{"compound": "a 2-atom Ru cluster on Si(111), with one H on each top Si atom", "system": "lowest form found, including any reaction with the surface", "method": "r²SCAN+rVV10", "remark": "this method missed its lab check; it reacts with the surface, and a lower structure may well be missing", "energy per atom to break the cluster up completely into isolated adatoms on the surface [eV]": 0.49, "E/atom above the bulk metal [eV]": 2.06, "mean adsorption energy per atom relative to free atoms (positive = exothermic) [eV]": 4.61}
{"compound": "Mo_3 on TiN(111) whose next N layer is fully replaced by F", "system": "most stable cluster geometry obtained, surface reaction not included", "method": "RPBE", "remark": "the same calculation in r2SCAN+rVV10 missed its lab check; rests on an intact structure that is metastable against reacting with the surface; a cluster changed between flat and heaped in this method; an idealized termination", "energy per atom to break the cluster up completely into isolated adatoms on the surface [eV]": 2.01, "E_detach (one atom to an isolated adatom) [eV]": 2.41, "E/atom above the bulk metal [eV]": 3.63, "mean adsorption energy per atom relative to free atoms (positive = exothermic) [eV]": 2.02}
{"compound": "cluster of 5 rhodium atoms on the (101) face of α-cristobalite SiO2 bearing 4.9 silicon-bound CH3 groups per square nanometer", "system": "most stable cluster geometry obtained, surface reaction not included", "method": "rev-vdW-DF2", "remark": "the same calculation in r2SCAN+rVV10 missed its lab check; an atom lies within the surface; rests on an intact structure that is metastable against reacting with the surface", "energy per atom to break the cluster up completely into isolated adatoms on the surface [eV]": 1.61, "E_detach (one atom to an isolated adatom) [eV]": 2.15}
{"compound": "3-atom zinc cluster on the (0001) surface of ruthenium", "system": "most stable cluster geometry obtained, surface reaction not included", "method": "r²SCAN+rVV10", "remark": "this method missed its lab check; the program warned about an electronic state", "energy per atom to break the cluster up completely into isolated adatoms on the surface [eV]": 0.06, "E_detach (one atom to an isolated adatom) [eV]": 0.17, "E/atom above the bulk metal [eV]": -0.45, "mean adsorption energy per atom relative to free atoms (positive = exothermic) [eV]": 2.13}